Calculated properties

## zinc-blende GaAs (F-43m), S on As's site next to Sn on Ga's site, in its lowest form at each charge
DD-r2SCAN results
relaxation volume in charge state 0: 11.7 Å^3
slope of the defect formation energy versus biaxial strain in the (001) plane (tensile positive) for charge state 0: -63 meV/%
minimum ∂E_form/∂ε over orientations, uniaxial tension along [110] with lateral relaxation, charge state 0: -73 meV/%
highest slope of formation energy vs. tensile strain among defect orientations, uniaxial stress along [110], charge 0: 11 meV/%